| compound | space group | case | method | result |
|---|---|---|---|---|
| Rb3AsO4(010) slab | No. 62 | top layer Rb, then O | DFT-r2SCAN | energy of occupied surface states above the valence band maximum 0.18 eV; mean in-plane tensile surface stress 0.4 N/m |
| Hf2ON2(100) slab | No. 139 | top layer Hf2ON2, then Hf2ON2 | DFT-r2SCAN | calculated surface gap 2.35 eV |
| La3BeAlS7 | No. 173 | magnesium-on-lanthanum substitution, at the chemical potential limit most favorable to the defect | r2SCAN with HSE06 band edges | energy of defect formation with the Fermi level at the gap centre 0.96 eV |
| beta-WB | Cmcm | (001) surface, ending in WB over WB | DFT-r2SCAN | γ_surf 3.61 J m-2 |